Simulation summary

gas-phase oxidative addition Ru(Me-amd)2(CO) + SiH2Cl2 → RuH(Me-amd)2(SiHCl2)(CO), Me-amd: N,N'-dimethylacetamidinate by ωB97X-D3(BJ) (remark: the bond is only partly broken in the product) → Hirshfeld charge on the Ru in the product 0.37 e